We ran r²SCAN on interstitial Cu at the Σ5 (210)[001] symmetric tilt grain boundary in diamond-cubic Si (charge +1e, solute coverage 1/0.99 nm⁻²) (remark: not checked against measurements; no finite-size charge correction) and found that its lowest segregation energy, referenced to an interstitial site in bulk Si (negative values favour segregation) is -0.48 eV.